Relaxed structures from a DFT study of these cases:
- the reaction Zr* + DME(g) → Zr(DME)* (DME = 1,2-dimethoxyethane) at a top Zr atom (originally bonded to 6 F; already out on the surface, 6.4 Å from its lattice site) on fluorinated monoclinic ZrO2(-111), with 18.0 F per nm²
- the reaction Zr(DME)* + 4 F* → Zr vacancy + ZrF4(DME)(g) (DME = 1,2-dimethoxyethane) at a top Zr atom (originally bonded to 6 F; already out on the surface, 6.4 Å from its lattice site) on fluorinated monoclinic ZrO2(-111), with 18.0 F per nm²
- the reaction Zr* + 4 F* → Zr vacancy + ZrF4(g) at a top Zr atom (originally bonded to 6 F; already out on the surface, 6.4 Å from its lattice site) on fluorinated monoclinic ZrO2(-111), with 18.0 F per nm²
- the reaction Zr* + 4 F* + DME(g) → Zr vacancy + ZrF4(DME)(g) (DME = 1,2-dimethoxyethane) at a top Zr atom (originally bonded to 6 F; already out on the surface, 6.4 Å from its lattice site) on fluorinated monoclinic ZrO2(-111), with 18.0 F per nm²
- a top Zr atom (originally bonded to 6 F; already out on the surface, 6.4 Å from its lattice site) carrying 1 DME (DME = 1,2-dimethoxyethane) on fluorinated monoclinic ZrO2(-111), with 18.0 F per nm²

They can include metastable forms and reference structures, such as a clean host or a free molecule. Learned potentials proposed many of the starting structures, and made any amorphous part.

A slab (C4F48H10O50Zr36), relaxed in r2SCAN+rVV10 with the first 48 atoms held:
148
Lattice="11.9703 0 0 -4.9808 11.1149 0 0 0 30" pbc="T T F"
F 9.416 1.998 6.005
F 3.769 5.708 6.004
F -1.879 9.416 6
F 6.556 1.361 6.582
F 0.907 5.067 6.582
F 7.224 8.771 6.582
F 2.499 2.951 6.812
F 8.819 6.657 6.812
F 3.168 10.36 6.813
F -0.054 2.424 6.918
F 6.268 6.127 6.92
F 0.618 9.832 6.919
F 1.662 0.015 7.116
F 7.983 3.722 7.116
F 2.332 7.427 7.116
F 10.669 0.321 7.457
F 5.018 4.027 7.457
F -0.633 7.733 7.457
Zr 9.733 2.516 7.792
Zr 4.082 6.221 7.793
Zr -1.568 9.925 7.79
O 4.276 0.652 7.855
O -1.375 4.358 7.854
O 4.945 8.062 7.856
Zr 6.382 0.217 8.083
Zr 0.73 3.923 8.081
Zr 7.05 7.628 8.082
Zr 3.832 2.529 8.253
Zr -1.818 6.235 8.253
Zr 4.502 9.94 8.254
F 8.421 0.907 8.529
F 2.77 4.612 8.528
F -2.88 8.319 8.529
Zr 0.496 0.382 8.725
Zr 6.815 4.087 8.724
Zr 1.165 7.793 8.724
F 1.828 2.098 8.913
F 8.149 5.802 8.914
F 2.499 9.507 8.915
O 5.924 2.207 8.965
O 0.273 5.912 8.964
O 6.593 9.617 8.966
O -0.662 2.122 9.224
O 5.658 5.827 9.225
O 0.008 9.533 9.225
O 8.57 3.279 9.473
O 2.92 6.984 9.473
O -2.73 10.69 9.473
O 3.848 2.971 10.186
O -1.817 6.653 10.216
O 4.537 10.385 10.2
O 6.674 0.234 10.532
O 0.992 3.952 10.518
O 7.352 7.633 10.598
O 0.228 0.298 10.831
O 6.55 4.007 10.825
O 0.898 7.709 10.835
Zr 5.554 2.017 11.13
Zr -0.137 5.751 11.155
Zr 6.245 9.436 11.168
O 4.243 0.464 11.258
Zr -0.267 2.359 11.283
O -1.404 4.145 11.339
O 4.917 7.87 11.263
Zr 0.385 9.782 11.336
Zr 6.047 6.07 11.386
Zr 8.608 3.55 11.495
Zr 2.982 7.267 11.493
O 9.755 1.746 11.616
O 4.072 5.446 11.617
O -1.569 9.153 11.589
Zr -2.688 10.984 11.564
Zr 8.474 0.15 11.765
Zr 2.78 3.836 11.752
Zr -2.839 7.573 11.844
O 2.471 9.301 12.044
O 1.722 1.929 12.079
O 8.1 5.559 12.128
O 7.356 1.986 12.323
O 1.667 5.69 12.354
O -3.957 9.417 12.4
O 4.456 2.904 12.632
O -1.153 6.564 12.733
O 5.192 10.298 12.702
F -0.246 2.684 13.391
O 6.061 6.498 13.436
O 0.489 10.18 13.378
O 2.701 0.121 13.674
F 8.884 3.68 13.69
O 3.278 7.427 13.662
O 8.115 0.013 13.9
O 2.44 3.755 13.917
O -3.25 7.43 13.944
F 0.783 7.593 14.107
Zr 2.156 9.261 14.133
O 6.473 3.88 14.179
Zr 7.71 5.503 14.233
Zr 1.434 1.781 14.315
O 0.208 0.144 14.442
Zr 2.114 5.772 14.441
O 5.609 1.45 14.552
Zr 7.536 2.025 14.573
Zr 4.57 3.352 14.622
F 6.262 8.851 14.693
Zr -3.507 9.493 14.677
Zr 5.239 10.858 14.744
Zr -1.243 7.029 14.818
O -1.463 9.019 14.791
F 0.196 5.315 14.902
F 9.685 1.678 14.951
O 4.064 5.31 15.094
Zr -0.633 10.949 15.094
Zr 4.901 7.163 15.186
F 3.922 9.21 15.347
F 3.274 1.881 15.42
F 9.423 5.52 15.45
F 1.037 9.703 15.78
F 0.769 2.536 15.942
F 6.68 6.183 15.856
F 2.455 7.077 15.967
F -2.58 10.833 16.08
F 7.782 3.164 16.243
F 7.412 0.8 16.295
F -3.775 8.553 16.328
F 5.225 3.129 16.636
F -0.559 7.161 16.606
F 5.552 10.731 16.642
F 4.891 0.514 16.937
F 4.925 7.543 17.044
H 3.321 10.117 17.75
Zr 6.457 1.951 17.914
H 10.562 2.328 18.009
H 9.249 3.541 18.078
H 0.805 9.343 18.266
O 8.681 1.617 18.483
C 9.673 2.662 18.547
F 6.957 3.579 18.764
C 3.169 10.454 18.776
H 10.118 0.171 18.855
O 1.853 11.027 18.906
C 0.823 10.035 19.109
C 9.105 0.427 19.166
F 5.063 1.801 19.202
H -0.116 10.569 19.19
H 3.26 9.602 19.452
H 9.907 2.87 19.593
H 1.043 9.504 20.036
H 9.074 0.62 20.244

A slab (C4F48H10O50Zr36), relaxed in r2SCAN+rVV10 with the first 48 atoms held:
148
Lattice="11.9703 0 0 -4.9808 11.1149 0 0 0 30" pbc="T T F"
F 9.416 1.998 6.005
F 3.769 5.708 6.004
F -1.879 9.416 6
F 6.556 1.361 6.582
F 0.907 5.067 6.582
F 7.224 8.771 6.582
F 2.499 2.951 6.812
F 8.819 6.657 6.812
F 3.168 10.36 6.813
F -0.054 2.424 6.918
F 6.268 6.127 6.92
F 0.618 9.832 6.919
F 1.662 0.015 7.116
F 7.983 3.722 7.116
F 2.332 7.427 7.116
F 10.669 0.321 7.457
F 5.018 4.027 7.457
F -0.633 7.733 7.457
Zr 9.733 2.516 7.792
Zr 4.082 6.221 7.793
Zr -1.568 9.925 7.79
O 4.276 0.652 7.855
O -1.375 4.358 7.854
O 4.945 8.062 7.856
Zr 6.382 0.217 8.083
Zr 0.73 3.923 8.081
Zr 7.05 7.628 8.082
Zr 3.832 2.529 8.253
Zr -1.818 6.235 8.253
Zr 4.502 9.94 8.254
F 8.421 0.907 8.529
F 2.77 4.612 8.528
F -2.88 8.319 8.529
Zr 0.496 0.382 8.725
Zr 6.815 4.087 8.724
Zr 1.165 7.793 8.724
F 1.828 2.098 8.913
F 8.149 5.802 8.914
F 2.499 9.507 8.915
O 5.924 2.207 8.965
O 0.273 5.912 8.964
O 6.593 9.617 8.966
O -0.662 2.122 9.224
O 5.658 5.827 9.225
O 0.008 9.533 9.225
O 8.57 3.279 9.473
O 2.92 6.984 9.473
O -2.73 10.69 9.473
O 3.826 2.965 10.218
O -1.799 6.642 10.201
O 4.531 10.406 10.193
O 6.644 0.247 10.514
O 1.012 3.916 10.544
O 7.34 7.651 10.511
O 0.225 0.298 10.828
O 6.55 4.011 10.835
O 0.894 7.705 10.841
Zr -0.059 5.714 11.143
Zr 6.213 9.421 11.118
Zr 5.515 2.052 11.151
O 4.917 7.871 11.229
O 4.24 0.458 11.306
Zr -0.259 2.352 11.299
Zr 6.028 6.067 11.318
Zr 0.381 9.782 11.335
O -1.376 4.15 11.366
Zr 8.623 3.567 11.547
Zr 2.953 7.226 11.533
Zr -2.69 10.98 11.53
O 9.741 1.742 11.621
O 4.082 5.434 11.576
O -1.581 9.145 11.572
Zr 8.422 0.176 11.732
Zr -2.862 7.564 11.741
Zr 2.798 3.853 11.878
O 2.439 9.352 12.02
O 1.763 1.887 12.12
O 8.083 5.62 12.061
O 7.306 1.976 12.318
O 1.695 5.666 12.337
O -3.986 9.38 12.349
O 4.503 2.907 12.745
O -1.157 6.635 12.671
O 5.148 10.304 12.681
F -0.25 2.542 13.402
O 6.014 6.397 13.391
O 0.454 10.096 13.426
O 3.443 7.62 13.569
O 8.798 3.731 13.685
O -2.295 11.02 13.659
O 8.126 0.078 13.94
O -3.236 7.426 13.901
O 2.37 3.692 14.045
F 0.884 7.517 14.091
Zr 2.214 9.246 14.12
Zr 7.732 5.462 14.163
O 0.199 0.058 14.304
Zr 1.472 1.694 14.328
F -0.043 5.059 14.37
Zr 7.764 2.169 14.516
O 6.483 3.843 14.53
F 6.275 8.79 14.497
Zr -3.527 9.453 14.514
Zr -1.198 6.907 14.644
Zr 5.262 10.814 14.623
F 5.726 1.344 14.717
Zr 4.53 3.418 14.835
F 9.825 1.626 15.017
O 4.005 5.356 15.022
Zr 1.849 5.579 15.013
Zr 4.859 7.151 14.988
O -1.494 8.869 15.07
Zr -0.668 10.76 15.147
F 3.385 1.682 15.284
F 3.98 9.302 15.373
F 9.395 5.647 15.553
F 6.671 6.228 15.78
F 1.185 9.76 15.794
F 2.722 7.27 15.913
F 0.702 2.267 15.966
F -2.817 10.822 15.991
F 0.092 6.624 16.206
F 7.707 2.15 16.426
F 7.887 8.699 16.388
F 1.86 4.641 16.636
F 5.875 10.382 16.597
F 4.845 3.252 16.72
F 5.262 7.855 16.943
F -0.457 11.114 17.02
H -2.025 8.402 17.573
Zr 6.617 9.019 18.105
H 7.476 4.917 18.199
H 5.975 5.873 18.26
O 7.703 6.971 18.362
H -2.059 10.89 18.429
H -2.37 6.134 18.451
C -2.305 8.276 18.62
C 6.972 5.763 18.668
C -2.944 6.946 18.909
O -3.281 9.283 18.962
F 6.474 10.673 19.039
H -1.419 8.411 19.242
C -2.663 10.568 19.274
H 1.508 0.146 19.469
F 5.624 8.197 19.508
H 6.921 5.637 19.751
H -3.018 6.776 19.988
H -2.048 10.429 20.163
